DFT results

According to DFT (r2SCAN), the indium gallium nitride InGa$_{2}$N$_{3}$ in #156 has an enthalpy of formation of -0.39 eV/atom.
At the DFT (r2SCAN) level, Sn$_{3}$Pb$_{3}$STe$_{5}$ in #47 shows an enthalpy of formation of -0.37 eV/atom.
According to DFT-PBE, In$_{4}$PAs$_{2}$Sb in #8 has an enthalpy of formation of -0.20 eV/atom.
At the DFT-PBE level, SnSi$_{4}$C$_{5}$ in #160 shows an enthalpy of formation of 0.05 eV/atom.
At the rev-vdW-DF2 level, the lanthanum rhodium germanide LaRhGe$_{3}$ in #107 shows an enthalpy of formation of -0.72 eV/atom.
At the BLYP level, W$_{2}$CO in #187 (remark: doubtful: it includes the strain energy of another functional's geometry) shows an enthalpy of formation of -0.33 eV/atom.
According to DFT-PBE, the hafnium niobium nitride HfNbN$_{2}$ in #59 has an enthalpy of formation of -1.43 eV/atom.
According to DFT (LDA), the titanium nickel silicide Ti$_{7}$NiSi$_{8}$ in #6 (remark: doubtful: it includes the strain energy of another functional's geometry) has an enthalpy of formation of -0.69 eV/atom.
At the SevenNet-l3i5 (machine-learned potential) level, the strontium titanium zirconium oxide SrTi$_{2}$ZrO$_{6}$ in #155 shows an enthalpy of formation of -2.92 eV/atom.
At the DFT-PBEsol level, BaSrPb2O6 in Fm-3m shows an enthalpy of formation of -1.73 eV/atom.
At the DFT-PBEsol level, Ca2AgIn in Amm2 shows an enthalpy of formation of -0.35 eV/atom.
At the r2SCAN+D4 level, Mg$_{3}$SSe$_{2}$ in #187 (remark: doubtful: it includes the strain energy of another functional's geometry) shows an enthalpy of formation of -1.48 eV/atom.